formula  system  functional  remark  result
polar orthorhombic (Pca21) ZrO2 with Ca on 6.25% of the cation sites and Ta on 12.5% of the cation sites  stress-free, one quasi-random Zr26Ta4Ca2O64 cell, single domain, axis 1 the long one and 3 along the polarization as counted from fluorite  DFT-HSE06  not checked against measurements  d33 -1.2 pm/V; d31 -6.5 pm/V; d32 -2.3 pm/V; d15 -3.8 pm/V; d24 10.3 pm/V; clamped-film piezoelectric coefficient d33,f along c -3.46 pm/V
polar orthorhombic (Pca21) Hf0.5Zr0.5O2 with Y on 3.12% of the cation sites and F on 1.56% of the anion sites  stress-free, one quasi-random Zr16Hf15YO63F cell, single domain, axis 1 the long one and 3 along the polarization as counted from fluorite  r2SCAN+rVV10  not checked against measurements  d33 -2.4 pm/V; d31 -2.4 pm/V; d32 -2.4 pm/V; d15 -2.6 pm/V; d24 7.4 pm/V; clamped-film piezoelectric coefficient d33,f along c -3.90 pm/V
ZnO (wurtzite), Na content 25% and Al content 25% of cation sites  no applied stress, one SQS realization with cell contents Zn24Na12Al12O48, uniformly poled (one domain)  DFT-HSE06  the same calculation in r2SCAN+rVV10 missed its lab check  d33 13.9 pm/V; d31 -5.0 pm/V; d15 -5.6 pm/V; clamped-film piezoelectric coefficient d33,f along c 9.51 pm/V
polar orthorhombic (Pca21) Hf0.5Zr0.5O2 with Ba on 6.25% of the cation sites and Nb on 12.5% of the cation sites  0 GPa, Hf13Zr13Nb4Ba2O64 quasirandom supercell, single configuration, single domain, 1-axis on the long axis, 3-axis on the polarization vector as defined from cubic fluorite  DFT (LDA)  not checked against measurements  d33 -2.2 pm/V; d31 -2.4 pm/V; d32 -4.0 pm/V; d15 -2.6 pm/V; d24 8.2 pm/V; clamped-film piezoelectric coefficient d33,f along c -4.53 pm/V
Al0.67Sc0.33N (wurtzite), Mg content 2.08% and Si content 2.08% of cation sites  no applied stress, one SQS realization with cell contents Al30Sc16SiMgN48, uniformly poled (one domain)  r2SCAN+rVV10  this method missed its lab check  d33 22.4 pm/V; d31 -8.1 pm/V; d15 -2.4 pm/V; clamped-film piezoelectric coefficient d33,f along c 12.05 pm/V
polar orthorhombic (Pca21) Hf0.5Zr0.5O2 with Ga on 3.12% of the cation sites and P on 3.12% of the cation sites  0 GPa, Hf15Zr15GaPO64 quasirandom supercell, single configuration, single domain, 1-axis on the long axis, 3-axis on the polarization vector as defined from cubic fluorite  DFT-HSE06  not checked against measurements  d33 -1.6 pm/V; d31 -8.1 pm/V; d32 -2.7 pm/V; d15 -6.1 pm/V; d24 7.1 pm/V; clamped-film piezoelectric coefficient d33,f along c -4.33 pm/V
wurtzite Al0.67Sc0.33N in which Hf replaces 8.33% of the cations and C replaces 8.33% of the anions  no applied stress, one SQS realization with cell contents Al28Sc16Hf4C4N44, uniformly poled (one domain)  DFT-r2SCAN  the same calculation in r2SCAN+rVV10 missed its lab check  d33 30.9 pm/V; d31 -10.7 pm/V; d15 -1.5 pm/V; clamped-film piezoelectric coefficient d33,f along c 15.75 pm/V
polar orthorhombic ZrO2 (space group 29) with cation-site Na at 6.25% and compensating O vacancies on 4.69% of the O sublattice  0 GPa, Zr30Na2O61 quasirandom supercell, single configuration, single domain, 1-axis on the long axis, 3-axis on the polarization vector as defined from cubic fluorite  r2SCAN+rVV10  not checked against measurements  d33 -0.9 pm/V; d31 0.0 pm/V; d32 -4.0 pm/V; d15 0.8 pm/V; d24 8.8 pm/V; clamped-film piezoelectric coefficient d33,f along c -2.28 pm/V
polar orthorhombic HfO2 (space group 29) with cation-site Na at 6.25% and compensating O vacancies on 4.69% of the O sublattice  0 GPa, Hf30Na2O61 quasirandom supercell, single configuration, single domain, 1-axis on the long axis, 3-axis on the polarization vector as defined from cubic fluorite  DFT-r2SCAN  not checked against measurements; functionals disagree widely  d33 0.4 pm/V; clamped-film piezoelectric coefficient d33,f along c 0.05 pm/V
polar orthorhombic (Pca21) HfO2 with Y on 12.5% of the cation sites and Mo on 6.25% of the cation sites  0 GPa, Hf26Y4Mo2O64 quasirandom supercell, single configuration, single domain, 1-axis on the long axis, 3-axis on the polarization vector as defined from cubic fluorite  DFT-HSE06  not checked against measurements  d33 -2.6 pm/V; d31 -9.1 pm/V; d32 -1.2 pm/V; d15 -6.9 pm/V; d24 5.5 pm/V; clamped-film piezoelectric coefficient d33,f along c -4.65 pm/V
wurtzite ZnO with Na on 8.33% of the cation sites and B on 8.33% of the cation sites  stress-free, one quasi-random Zn40Na4B4O48 cell, single domain  r2SCAN+rVV10  this method missed its lab check  d33 16.1 pm/V; d31 -7.2 pm/V; d15 -13.3 pm/V; clamped-film piezoelectric coefficient d33,f along c 8.49 pm/V
12.5 cat% La-doped polar orthorhombic HfO2 (Pca21) with charge-compensating vacancies on 3.12% of the oxygen sites and dopants sequentially filling neighboring cation layers perpendicular to the c axis  stress-free Hf28La4O62 cell, monodomain, 1 = long axis, 3 = polarization direction with fluorite as the nonpolar reference  DFT-PBEsol  not checked against measurements; the polar phase is strongly distorted  d33 -2.2 pm/V; d31 -0.1 pm/V; d32 -1.3 pm/V; d15 -0.1 pm/V; d24 6.8 pm/V; clamped-film piezoelectric coefficient d33,f along c -2.70 pm/V